First-principles data

hexagonal LuCuO2 in #194 by DFT-r2SCAN → mean electron effective mass 0.68 m_e
CdPbGeO4 in Pmc21, +0.8% biaxial strain in the (100) plane by DFT-r2SCAN → lowest optical phonon at the zone centre (negative if imaginary) 62.83 cm⁻¹
monoclinic ZnAsP in #5 by r2SCAN+rVV10 → volume 20 Å³/atom
TiIrRhIn in I-4m2 by DFT-HSE06 → elastic constant C13 171.8 GPa, elastic constant C33 335.2 GPa, elastic constant C44 111.9 GPa, Poisson's ratio (Hill average) 0.299, longitudinal speed of sound in a polycrystal 5.368 km/s, transverse speed of sound in a polycrystal 2.875 km/s